Compound, Symmetry, Case, Theory, ⁶⁷Zn electric quadrupole coupling e²qQ/h [MHz], Asymmetry parameter η, Voronoi atomic spin population ρ [electrons], s-projected spin magnetization within the atom's PAW sphere [electrons], p-orbital spin population in the atom's PAW sphere [electrons], Atomic d spin population ρd (PAW sphere) [electrons]
wurtzite ZnO, P63mc, "Mn on Zn's site, charge +1, spin 2, about Cs symmetry, nucleus: Zn with 4 O at 1.95 to 2.00 Å, 3.32 Å from the atom with the most spin, mean of 2 alike", hybrid DFT (HSE06), 11.1, 0.31, 0.007, 0.002, 0.003, 0.002